Calculated properties

When Si DB with Si_2O backbonding near the HfSiO4/Si(001) interface (0.6 Å into the Si from interface 2, the lower (001) face of Si against HfSiO4, total charge 0, reaction: Si-F + H2O → Si-OH + HF) is calculated with hybrid DFT (HSE06) (remark: one path at one site in one model; not checked against measurements), the forward barrier height is 1.94 eV, the reverse reaction barrier is 1.05 eV and the energy change of the reaction (products minus reactants) is 0.89 eV.
When an As_2O≡Ga• centre near the interface of Al2O3 on cation-terminated In0.5Ga0.5As(001) (0.5 Å into the In0.5Ga0.5As from interface 1, the upper cation-terminated (001) face of In0.5Ga0.5As against Al2O3, total charge 0, reaction: Ga-H + HF → Ga-F + H2) is calculated with r²SCAN+rVV10 (remark: one path at one site in one model; not checked against measurements), the forward barrier height is 0.38 eV, the reverse reaction barrier is 0.97 eV and the energy change of the reaction (products minus reactants) is -0.59 eV.
When a regular Si–O bond near the SiO2/4H-SiC interface on the polar faces, model 4 (1.4 Å into the amorphous SiO2 from interface 1, the Si face, (0001), of 4H-SiC against SiO2, total charge 0, reaction: Si-O + H2O → Si-OH + H-O) is calculated with HISS (remark: one path at one site in one model; not checked against measurements), the forward barrier height is 1.61 eV, the reverse reaction barrier is 0.74 eV and the energy change of the reaction (products minus reactants) is 0.87 eV.
When a regular O atom near the interface of SiO2 on Si0.75Ge0.25(001) strained to Si (0.5 Å into the amorphous SiO2 from interface 1, total charge +1, reaction: H in a bond of the channel → H on the interface's O) is calculated with hybrid DFT (HSE06) (remark: one path at one site in one model; the reactants have a lower arrangement; not checked against measurements), the forward barrier height is 1.43 eV and the energy change of the reaction (products minus reactants) is 0.07 eV.